DFT results

Al2NiSr [R-3m], Pb at the Al position (PbAl), substitution level 1/16 / DFT-PBEsol / DOS within ~0.4 eV of E_F 0.635 states/eV per atom
Hf5Mn4Ru [P4/mmm], (110) surface, 8.9 Å film / DFT-PBEsol / DOS within ~0.2 eV of E_F 1.110 states/eV per atom / spin polarization near the Fermi level -55.71 % / largest local magnetic moment (spin contribution) 2.498 μB